DFT results

| compound | space group | theory | E_f [eV atom⁻¹] |
|---|---|---|---|
| GeIn₃Pt₂Sc₂ | Cm | r2SCAN | -0.8 |
| Ge₂MgPt₄ | P4₂/mnm | r2SCAN | -0.5 |
| CoNiTi₄ | P4/mcc | r2SCAN | -0.2 |
| CaO₈P₂Si | C2/m | r2SCAN | -2.8 |
| FeGa₂Pd₅ | Pbam | r2SCAN | -0.5 |
| BiCd₂O₆Sb | R3 | r2SCAN | -1.4 |
| TiZn₁₃ | C2/m | r2SCAN | 0.0 |
| O₈Tc₂V | C2/m | r2SCAN+rVV10 | -1.8 |
| Ac4CoCl5 | Immm | r2SCAN+rVV10 | -1.9 |
| AgAuBaGa₂ | Imm2 | r2SCAN | -0.5 |
| Li₄P₂S₆ | P3̄m1 | r2SCAN | -1.0 |
| Hf3Fe8Ga | R3m | r2SCAN | -0.2 |